First-principles data

Calculations on the neutral barium vacancy in Ba1 P2 Pt2 in I4/mmm, no. 139 (25-atom simulation cell) with PBEsol yield an electronic density of states near the Fermi level (within about 0.4 eV) of 0.409 states/eV per atom.
Calculations on the (100) Ir2 Nb1 Ti1 Y1 surface in I-4m2, no. 119 (4.3 Å thick film) with HSE06 (remark: doubtful: it includes the strain energy of another functional's geometry) yield a surface formation energy of 1.96 J/m2.
Calculations on Ag1 Cu5 in Cmmm, no. 65 with BEEF-vdW yield an electronic density of states near the Fermi level (within about 0.2 eV) of 0.292 states/eV per atom.
Calculations on neutral antisite tin on the hafnium sublattice in Fe3 Hf2 Sn1 in P6<sub>3</sub>/mmc, no. 194 (36-atom simulation cell) with r2SCAN+rVV10 yield an electronic density of states near the Fermi level (within about 0.4 eV) of 0.562 states/eV per atom, a DOS spin polarization near E<sub>F</sub> of -1.80 %, a net μ<sub>spin</sub> per cell of 31.42 μ_B and a largest atomic spin magnetic moment of 2.421 μ_B.
Calculations on Se substituting for Bi in Sc2SbBi in Pbcm (1 in 8) with r2SCAN yield a lattice parameter a of 8.374 angstrom, a cell parameter along the b axis of 7.246 angstrom, a lattice parameter c of 6.962 angstrom, a mean distance between the dopant and its 6 nearest neighbours of 2.923 angstrom and a change in average atomic volume of -1.503 %.
Calculations on yttrium replacing hafnium in Hf1 Ni1 P1 in Pnma, no. 62 (sublattice concentration 1/8) with r2SCAN yield a lattice parameter a of 6.326 angstrom, a cell parameter along the b axis of 3.712 angstrom, a lattice parameter c of 7.140 angstrom, a mean distance between the dopant and its 11 nearest neighbours of 2.826 angstrom and a change in average atomic volume of 2.030 %.
Calculations on the neutral oxygen vacancy in O1 Sc3 in P6<sub>3</sub>/mcm, no. 193 (24-atom simulation cell) with LDA yield an electronic density of states near the Fermi level (within about 0.4 eV) of 1.227 states/eV per atom.
With OFR2, we obtain for Au1 Ta3 V8 in P3m1, no. 156 an electronic density of states near the Fermi level (within about 0.4 eV) of 1.010 states/eV per atom.